{"formula": "NiCuAl", "sg": "F-43m", "case": "using the PtCuAl cell parameters", "xc": "PBEsol", "mean nearest-neighbour distance [Å]": 2.464, "average distance from the Ni site to its 4 nearest neighbors [Å]": 2.464}
{"formula": "MoHfP2", "sg": "P-3m1", "case": "uniaxially strained by +3.6% along [11-20], zero transverse strain", "xc": "PBE", "mean nearest-neighbour distance [Å]": 2.540, "shortest Mo–X distance (X in the first shell) [Å]": 2.506, "first-shell Mo bond distance (max.) [Å]": 2.519}
{"formula": "CrAl3", "sg": "Pm-3m", "case": "on the lattice of CrIr3", "xc": "PBE", "mean nearest-neighbour distance [Å]": 2.698, "average distance from the Al site to its 12 nearest neighbors [Å]": 2.698}
{"formula": "Hf2TiC2O", "sg": "I4/mmm", "case": "using the Hf2TiN2O cell parameters", "xc": "PBEsol", "mean nearest-neighbour distance [Å]": 2.151, "average distance from the C site to its 6 nearest neighbors [Å]": 2.219}
{"formula": "Ni3Al", "sg": "Pm-3m", "case": "using the Pt3Al cell parameters", "xc": "PBEsol", "mean nearest-neighbour distance [Å]": 2.736, "average distance from the Ni site to its 12 nearest neighbors [Å]": 2.736}
{"formula": "TiBiFe2O6", "sg": "R3", "case": "shear strain of +3.38% between the [11-20] and [0001] directions", "xc": "PBE", "remark": "not the ground state", "mean nearest-neighbour distance [Å]": 1.987, "shortest Fe–X distance (X in the first shell) [Å]": 1.961, "first-shell Fe bond distance (max.) [Å]": 2.293}
{"formula": "SrAl2TiO6", "sg": "R32", "case": "using the SrAl2ZrO6 cell parameters", "xc": "PBEsol", "mean nearest-neighbour distance [Å]": 1.919, "average distance from the Ti site to its 3 nearest neighbors [Å]": 1.919}
{"formula": "MnCoPd2", "sg": "Pmmm", "case": "on the lattice of MnCoNi2", "xc": "PBEsol", "mean nearest-neighbour distance [Å]": 2.454, "average distance from the Pd site to its 12 nearest neighbors [Å]": 2.470}
{"formula": "Co2PtNiSi4", "sg": "Pm", "case": "-3% biaxial strain parallel to (001), zero out-of-plane strain", "xc": "PBEsol", "mean nearest-neighbour distance [Å]": 2.239, "shortest Co–X distance (X in the first shell) [Å]": 2.181, "first-shell Co bond distance (max.) [Å]": 2.775}
{"formula": "Li2CoGeO4", "sg": "P2/m", "case": "uniaxially strained by +2% along [010], zero transverse strain", "xc": "PBEsol", "mean nearest-neighbour distance [Å]": 1.986, "shortest Ge–X distance (X in the first shell) [Å]": 1.876, "first-shell Ge bond distance (max.) [Å]": 1.976}
{"formula": "SbBN2", "sg": "Pmmn", "case": "using the AlBN2 cell parameters", "xc": "rev-vdW-DF2", "mean nearest-neighbour distance [Å]": 1.508, "average distance from the Sb site to its 3 nearest neighbors [Å]": 1.917}
{"formula": "MnSe", "sg": "R-3m", "case": "using the MnS cell parameters", "xc": "PBE", "mean nearest-neighbour distance [Å]": 2.566, "average distance from the Se site to its 6 nearest neighbors [Å]": 2.566}
{"formula": "Ta2WN3", "sg": "P-6", "case": "-2.25% uniaxial strain along [0001], other dimensions held", "xc": "PBE", "mean nearest-neighbour distance [Å]": 2.074, "shortest N–X distance (X in the first shell) [Å]": 2.038, "first-shell N bond distance (max.) [Å]": 2.152}
{"formula": "BaGa2O4", "sg": "Cc", "case": "on the lattice of PbGa2O4", "xc": "PBEsol", "mean nearest-neighbour distance [Å]": 1.946, "average distance from the Ba site to its 3 nearest neighbors [Å]": 2.661}
{"formula": "ScMo2Cr", "sg": "P2/m", "case": "+2% biaxial strain parallel to (100), zero out-of-plane strain", "xc": "PBEsol", "mean nearest-neighbour distance [Å]": 2.686, "shortest Cr–X distance (X in the first shell) [Å]": 2.664, "first-shell Cr bond distance (max.) [Å]": 2.771}
{"formula": "InGa2AlO6", "sg": "R3", "case": "-4.5% biaxial strain parallel to (0001), zero out-of-plane strain", "xc": "PBEsol", "mean nearest-neighbour distance [Å]": 1.874, "shortest O–X distance (X in the first shell) [Å]": 1.844, "first-shell O bond distance (max.) [Å]": 2.214}